First-principles data

Compound, System, Method, Remark, Result
amorphous In-Zn-O with In:Zn = 5:1, "In atom (bonded to 5 O; 2.81 Å from the defect) at an O vacancy holding one H (charge -1; as H on metal; the missing O was bonded to 3 In; nearest metals In at 1.9 Å, In at 2.0 Å, In at 2.4 Å, In at 2.7 Å and Zn at 4.0 Å)", LAK on r2SCAN geometries, "such values missed their lab check, which had only other elements; a learned potential made the glass; the structure isn't a minimum in HSE06; it may ionize in a larger cell; metals trap two of the electrons, and in HSE06 such forms are almost never as stable as charge +1", ¹¹⁵In nuclear quadrupole coupling constant (C_Q) 236 MHz
InGaZnO4 (amorphous), "In atom (bonded to 5 O; 3.89 Å from the defect) at an O vacancy holding one H (charge -1; as H on metal; the missing O was bonded to 1 In, 2 Ga and 1 Zn; nearest metals Ga at 1.8 Å, Ga at 2.1 Å, In at 2.3 Å, Zn at 2.4 Å and In at 3.7 Å)", r2SCAN meta-GGA, "such values missed their lab check, which had only other elements; a learned potential made the glass; metals trap two of the electrons, and in HSE06 such forms are almost never as stable as charge +1", ¹¹⁵In nuclear quadrupole coupling constant (C_Q) -306 MHz; EFG tensor asymmetry 0.77
amorphous In-Ga-Zn-O (In:Ga:Zn = 2:1:1), "In atom (bonded to 5 O and 1 H; to 6 O without the defect; 2.29 Å from the defect) at an O vacancy holding one H (charge +1; as H on metal; the missing O was bonded to 3 In and 1 Zn; nearest metals In at 1.9 Å, In at 2.2 Å, In at 2.3 Å, Ga at 3.5 Å and Zn at 3.5 Å)", LAK on r2SCAN geometries, "such values missed their lab check, which had only other elements; a learned potential made the glass; includes a lasting rearrangement of the glass", ¹¹⁵In nuclear quadrupole coupling constant (C_Q) 278 MHz
amorphous In-Zn-O with In:Zn = 1:2, "In atom (bonded to 5 O; 3.93 Å from the defect) at an O vacancy holding one H (charge +1; as H on metal; the missing O was bonded to 1 In and 3 Zn; nearest metals Zn at 1.6 Å, Zn at 2.3 Å, In at 2.3 Å, Zn at 2.9 Å and Zn at 3.6 Å)", LAK on r2SCAN geometries, "such values missed their lab check, which had only other elements; a learned potential made the glass; includes a lasting rearrangement of the glass", ¹¹⁵In nuclear quadrupole coupling constant (C_Q) -150 MHz
amorphous In-Ga-Zn-O (In:Ga:Zn = 3:1:1), "In atom (bonded to 6 O; 3.61 Å from the defect) at an O vacancy (charge 0; the missing O was bonded to 4 In; nearest metals In at 1.9 Å, In at 2.0 Å, In at 2.6 Å, In at 2.6 Å and In at 3.6 Å)", LAK on r2SCAN geometries, "such values missed their lab check, which had only other elements; a learned potential made the glass", ¹¹⁵In nuclear quadrupole coupling constant (C_Q) -168 MHz
amorphous In-Zn oxide (In:Zn = 2:1), "In atom (bonded to 5 O at 2.04 to 2.24 Å) (the lower in coupling of 2 such), defect-free, quenched sample 2", HSE06 on r2SCAN geometries, "such values missed their lab check, which had only other elements; a learned potential made the glass", ¹¹⁵In nuclear quadrupole coupling constant (C_Q) 121 MHz
amorphous In-Ga-Zn-O (In:Ga:Zn = 10:1:1), "In atom (bonded to 5 O; 3.18 Å from the defect) at an O vacancy (charge 0; the missing O was bonded to 3 In; nearest metals In at 1.8 Å, In at 1.8 Å, In at 3.0 Å, In at 3.2 Å and In at 3.5 Å)", LAK on r2SCAN geometries, "such values missed their lab check, which had only other elements; a learned potential made the glass", ¹¹⁵In nuclear quadrupole coupling constant (C_Q) 172 MHz
amorphous In-Ga-O with In:Ga = 1:1, "In atom (bonded to 5 O; 3.50 Å from the defect) at interstitial H (charge -1; as a hydroxyl; nearest metals Ga at 2.5 Å, In at 2.6 Å, Ga at 2.8 Å, In at 3.2 Å and In at 3.3 Å)", LAK on r2SCAN geometries, "such values missed their lab check, which had only other elements; a learned potential made the glass; metals trap two of the electrons, and in HSE06 such forms are almost never as stable as charge +1", ¹¹⁵In nuclear quadrupole coupling constant (C_Q) -158 MHz
amorphous In-Ga-O with In:Ga = 3:1, "In atom (bonded to 6 O at 2.08 to 2.51 Å), defect-free quenched configuration #4", r2SCAN with semicore states, "such values missed their lab check, which had only other elements; a learned potential made the glass", ¹¹⁵In nuclear quadrupole coupling constant (C_Q) -165 MHz
amorphous In-Ga-Zn-O (In:Ga:Zn = 3:1:2), "In atom (bonded to 5 O at 2.04 to 2.33 Å), defect-free quenched configuration #3", LAK on r2SCAN geometries, "such values missed their lab check, which had only other elements; a learned potential made the glass", ¹¹⁵In nuclear quadrupole coupling constant (C_Q) -293 MHz
amorphous In-Ga-Zn oxide (In:Ga:Zn = 3:2:1), "In atom (with a share of the trapped electrons; neighbours O at 2.21, 2.25, 2.33 and 2.35 Å; nearest metal Ga at 3.17 Å; 1.75 Å from the defect) at an O vacancy (charge 0; the missing O was bonded to 2 In and 1 Ga; nearest metals In at 1.8 Å, In at 2.3 Å, Ga at 2.6 Å, Ga at 3.0 Å and Ga at 3.3 Å)", HSE06 on r2SCAN geometries, "such values missed their lab check, which had only other elements; a learned potential made the glass; it may ionize in a larger cell", ¹¹⁵In nuclear quadrupole coupling constant (C_Q) -194 MHz; EFG tensor asymmetry 0.65
amorphous In-Ga-Zn-O (In:Ga:Zn = 2:2:1), "In atom (with a share of the trapped electrons; neighbours O at 2.08, 2.28, 2.32 and 2.46 Å; nearest metal Zn at 2.61 Å; 3.8 Å from the defect) at interstitial H (charge -1; as a hydroxyl; nearest metals Zn at 2.4 Å, In at 2.7 Å, In at 2.8 Å, Ga at 2.9 Å and In at 3.1 Å)", r2SCAN meta-GGA, "such values missed their lab check, which had only other elements; a learned potential made the glass; metals trap two of the electrons, and in HSE06 such forms are almost never as stable as charge +1", ¹¹⁵In nuclear quadrupole coupling constant (C_Q) -332 MHz; EFG tensor asymmetry 0.54
amorphous In-Ga-Zn oxide (In:Ga:Zn = 4:1:1), "In atom (bonded to 5 O; to 4 O without the defect; 2.89 Å from the defect) at interstitial H (charge -1; as H on metal; nearest metals In at 1.9 Å, In at 2.1 Å, In at 2.9 Å, In at 3.0 Å and Zn at 3.4 Å)", r2SCAN meta-GGA, "such values missed their lab check, which had only other elements; a learned potential made the glass; usually not the lowest form at this charge", ¹¹⁵In nuclear quadrupole coupling constant (C_Q) -113 MHz; EFG tensor asymmetry 0.66
amorphous In-Ga-Zn-O (In:Ga:Zn = 4:2:3), "In atom (bonded to 5 O; to 6 O without the defect; 2.70 Å from the defect) at an O vacancy (charge 0; the missing O was bonded to 3 In and 1 Zn; nearest metals Zn at 1.8 Å, In at 2.1 Å, In at 2.6 Å, In at 2.7 Å and Ga at 3.1 Å)", HSE06 on r2SCAN geometries, "such values missed their lab check, which had only other elements; a learned potential made the glass", ¹¹⁵In nuclear quadrupole coupling constant (C_Q) -186 MHz
amorphous In-Ga-Zn oxide (In:Ga:Zn = 2:1:2), "In atom (bonded to 5 O; 3.41 Å from the defect) at interstitial H (charge +1; as a hydroxyl; nearest metals In at 2.5 Å, Zn at 2.7 Å, In at 2.8 Å, Ga at 2.9 Å and In at 3.1 Å)", HSE06 on r2SCAN geometries, "such values missed their lab check, which had only other elements; a learned potential made the glass", ¹¹⁵In nuclear quadrupole coupling constant (C_Q) 194 MHz
amorphous In-Ga-Zn-O (In:Ga:Zn = 5:1:6), "In atom (bonded to 5 O; 3.76 Å from the defect) at interstitial H (charge +1; as a hydroxyl; nearest metals Zn at 2.2 Å, Zn at 2.5 Å, In at 2.6 Å, In at 2.7 Å and Ga at 2.9 Å)", r2SCAN meta-GGA, "such values missed their lab check, which had only other elements; a learned potential made the glass; the sign means little, as η is near 1", ¹¹⁵In nuclear quadrupole coupling constant (C_Q) 175 MHz; EFG tensor asymmetry 0.92
In2O3 (amorphous), "In atom (bonded to 6 O at 2.09 to 2.29 Å), defect-free quenched configuration #3", LAK on r2SCAN geometries, "such values missed their lab check, which had only other elements; a learned potential made the glass", ¹¹⁵In nuclear quadrupole coupling constant (C_Q) -267 MHz
amorphous In-Zn-O with In:Zn = 1:3, "In atom (with a share of the trapped electrons; neighbours O at 2.13, 2.15, 2.27 and 2.35 Å; nearest metal Zn at 2.70 Å; 6.16 Å from the defect) at interstitial H (charge -1; as a hydroxyl; nearest metals Zn at 2.4 Å, In at 2.5 Å, Zn at 2.6 Å, In at 2.6 Å and Zn at 2.8 Å)", LAK on r2SCAN geometries, "such values missed their lab check, which had only other elements; a learned potential made the glass; metals trap two of the electrons, and in HSE06 such forms are almost never as stable as charge +1; includes a lasting rearrangement of the glass", ¹¹⁵In nuclear quadrupole coupling constant (C_Q) 186 MHz; EFG tensor asymmetry 0.76
amorphous In-Ga-Zn-O (In:Ga:Zn = 1:1:2), "In atom (bonded to 5 O at 2.09 to 2.19 Å), defect-free quenched configuration #5", HSE06 on r2SCAN geometries, "such values missed their lab check, which had only other elements; a learned potential made the glass", ¹¹⁵In nuclear quadrupole coupling constant (C_Q) 225 MHz